Zr₅Pd [Cmmm] by r²SCAN => nearest neighbours (Zr–Pd) 2.85 Å, nearest neighbours (Zr–Zr) 3.03 Å
Li₃BaTcN₃ [R-3] by r²SCAN => mean Bader basin volume (Li) 3.2 Å³, mean Bader basin volume (Ba) 23.0 Å³, mean Bader basin volume (Tc) 15.5 Å³, mean Bader basin volume (N) 18.1 Å³